ScCrS3 in R-3, Hf substituting for Sc, 1 in 6 | LDA | net μ$_{spin}$ per cell: 18.99 Bohr magnetons | largest local spin magnetic moment μ$_{spin}$: 2.948 Bohr magnetons
Al$_6$PAs$_5$ in C222, neutral Va$_{Al}$ (next to 4 As), 48-atom cell | TASK | net μ$_{spin}$ per cell: 2.995 Bohr magnetons | largest local spin magnetic moment μ$_{spin}$: 0.328 Bohr magnetons
KFeO$_2$ (potassium iron oxide) in I-42d, Ag$_{K}$, 1 in 8 | OFR2 | net μ$_{spin}$ per cell: 0.000 Bohr magnetons | largest local spin magnetic moment μ$_{spin}$: 3.551 Bohr magnetons
rutile (TiO$_2$), Cr$_{Ti}$, 1 in 8 | optB86b-vdW | net μ$_{spin}$ per cell: 2 Bohr magnetons | largest local spin magnetic moment μ$_{spin}$: 1.900 Bohr magnetons
ScRh3C in Pm-3m, neutral Rh-on-Sc antisite, 35-atom cell | r²SCAN+D3(BJ)-ATM (remark: doubtful: the moment doesn't fit the electron count, so bands are partly filled on this k-mesh) | net μ$_{spin}$ per cell: 2.514 Bohr magnetons | largest local spin magnetic moment μ$_{spin}$: 1.510 Bohr magnetons
Zr$_2$TiGeO$_8$ in C2/m, neutral Va$_{Zr}$, 36-atom cell | TASK | net μ$_{spin}$ per cell: 4 Bohr magnetons | largest local spin magnetic moment μ$_{spin}$: 0.626 Bohr magnetons
chalcopyrite CdSnAs$_2$ in I-42d, Gd$_{Cd}$, 1 in 8 | HSE06 (remark: doubtful) | net μ$_{spin}$ per cell: 7 Bohr magnetons | largest local spin magnetic moment μ$_{spin}$: 7.070 Bohr magnetons
LaCrOSe2 in C2/m, Sn substituting for Cr (12-fold site), 1 in 6 | HSE12s | net μ$_{spin}$ per cell: 15.02 Bohr magnetons | largest local spin magnetic moment μ$_{spin}$: 3.231 Bohr magnetons
Ge$_5$Si$_7$ in Pmm2, Co$_{Si}$ (site 3 of 7), 1 in 28 | LDA (remark: doubtful: the moment doesn't fit the electron count, so bands are partly filled on this k-mesh) | net μ$_{spin}$ per cell: 0.821 Bohr magnetons | largest local spin magnetic moment μ$_{spin}$: 0.527 Bohr magnetons
famatinite Cu$_3$SbS$_4$ in I-42m, Cr$_{Sb}$, 1 in 4 | HSE06 | net μ$_{spin}$ per cell: 1.375 Bohr magnetons | largest local spin magnetic moment μ$_{spin}$: 2.476 Bohr magnetons
alpha-cristobalite SiO$_2$, C$_{O}$, 12.5% C | r²SCAN | net μ$_{spin}$ per cell: 2 Bohr magnetons | largest local spin magnetic moment μ$_{spin}$: 1.047 Bohr magnetons
BaZrGeO$_5$ in C2/c, Bi$_{Ge}$, 1 in 4 | PBEsol | net μ$_{spin}$ per cell: 1 Bohr magnetons | largest local spin magnetic moment μ$_{spin}$: 0.213 Bohr magnetons
LuVO$_4$ (lutetium vanadium oxide) in C2/c, Re$_{Lu}$, 1 in 4 | TM | net μ$_{spin}$ per cell: 4 Bohr magnetons | largest local spin magnetic moment μ$_{spin}$: 2.182 Bohr magnetons
Sr$_2$LaSbO$_6$ in P2$_1$/c, neutral Va$_{Sr}$, 40-atom cell | r²SCAN+rVV10 | net μ$_{spin}$ per cell: 2 Bohr magnetons | largest local spin magnetic moment μ$_{spin}$: 0.246 Bohr magnetons
Be3ZnSe4 in P-43m, Ag substituting for Zn, 1 in 8 | r²SCAN | net μ$_{spin}$ per cell: 0.996 Bohr magnetons | largest local spin magnetic moment μ$_{spin}$: 0.136 Bohr magnetons
AgBSe$_2$ in P1, Sb$_{Se}$ (site 2 of 4), 1 in 16 | PBEsol | net μ$_{spin}$ per cell: 1 Bohr magnetons
Ga7P2As3Sb2 in P1, neutral As vacancy (site 3 of 3), 28-atom cell | r²SCAN+rVV10 (remark: doubtful) | net μ$_{spin}$ per cell: 0.333 Bohr magnetons | largest local spin magnetic moment μ$_{spin}$: 0.084 Bohr magnetons
Sr3YRhO6 in R-3c, Mn substituting for Rh, 1 in 4 | TASK | net μ$_{spin}$ per cell: 4 Bohr magnetons | largest local spin magnetic moment μ$_{spin}$: 3.804 Bohr magnetons
YSeF in P6$_3$/mmc, Bi$_{Se}$, 1 in 18 | EV93 | net μ$_{spin}$ per cell: 0.995 Bohr magnetons | largest local spin magnetic moment μ$_{spin}$: 0.323 Bohr magnetons
cristobalite-like GeSe$_2$ in I-42d, Zn$_{Ge}$, 10% Zn | PBEsol (remark: doubtful: the moment doesn't fit the electron count, so bands are partly filled on this k-mesh) | net μ$_{spin}$ per cell: 1.064 Bohr magnetons | largest local spin magnetic moment μ$_{spin}$: 0.093 Bohr magnetons
SnGe$_5$ (tin germanide) in P6$_3$mc, Bi$_{Ge}$ (site 4 of 5), 1 in 40 | WC (remark: doubtful) | net μ$_{spin}$ per cell: 0.001 Bohr magnetons | largest local spin magnetic moment μ$_{spin}$: 0.000 Bohr magnetons
γ-InSe in R3m, Cr$_{Se}$ (site 2 of 2), 1 in 14 | r²SCAN+D3(BJ) | net μ$_{spin}$ per cell: 4 Bohr magnetons | largest local spin magnetic moment μ$_{spin}$: 4.132 Bohr magnetons
Sn$_2$S$_3$Te, Bi$_{Sn}$ (next to 4 S and 2 Te) in a sheet, 1 in 12 | PBEsol (remark: doubtful: the moment doesn't fit the electron count, so bands are partly filled on this k-mesh) | net μ$_{spin}$ per cell: 0.505 Bohr magnetons | largest local spin magnetic moment μ$_{spin}$: 0.064 Bohr magnetons
Na$_5$NpO$_6$ (sodium neptunium oxide) in C2/m, neutral Va$_{O}$ (site 2 of 2), 36-atom cell | LDA+U | net μ$_{spin}$ per cell: 2 Bohr magnetons | largest local spin magnetic moment μ$_{spin}$: 0.998 Bohr magnetons
NaBe$_4$As$_3$ (sodium beryllium arsenide) in R-3m, neutral Va$_{As}$ (4-fold site), 32-atom cell | HSE06 (remark: doubtful) | net μ$_{spin}$ per cell: 0.500 Bohr magnetons | largest local spin magnetic moment μ$_{spin}$: 0.065 Bohr magnetons
La$_2$O$_3$ (lanthanum oxide) in R-3c, N$_{O}$, 1 in 18 | PBEsol+D3(BJ) | net μ$_{spin}$ per cell: 1 Bohr magnetons | largest local spin magnetic moment μ$_{spin}$: 0.677 Bohr magnetons
Ga$_8$PAs$_4$Sb$_3$ in R3m, neutral Va$_{Ga}$ (site 7 of 8), 48-atom cell | PBEsol (remark: doubtful) | net μ$_{spin}$ per cell: 0.070 Bohr magnetons | largest local spin magnetic moment μ$_{spin}$: 0.009 Bohr magnetons
antiferrodistortive SrTiO$_3$, Y$_{Sr}$, 1 in 8 | LDA (remark: doubtful) | net μ$_{spin}$ per cell: 0.333 Bohr magnetons | largest local spin magnetic moment μ$_{spin}$: 0.039 Bohr magnetons
CdAs$_2$ (cadmium arsenide) in I4$_1$22, Hf$_{Cd}$, 1 in 8 | LDA (remark: doubtful) | net μ$_{spin}$ per cell: 0.112 Bohr magnetons | largest local spin magnetic moment μ$_{spin}$: 0.036 Bohr magnetons
InGa3S4 in R3m, neutral In vacancy, 32-atom cell | PBEsol+D3 (remark: doubtful: the moment doesn't fit the electron count, so bands are partly filled on this k-mesh) | net μ$_{spin}$ per cell: 0.778 Bohr magnetons | largest local spin magnetic moment μ$_{spin}$: 0.260 Bohr magnetons
brownmillerite Ca$_2$Al$_2$O$_5$, Rh$_{Ca}$, 1 in 8 | PBEsol | net μ$_{spin}$ per cell: 1 Bohr magnetons | largest local spin magnetic moment μ$_{spin}$: 0.600 Bohr magnetons
KCrS2 in R3m, neutral O interstitial, 28-atom cell | LDA | net μ$_{spin}$ per cell: 21 Bohr magnetons | largest local spin magnetic moment μ$_{spin}$: 3.305 Bohr magnetons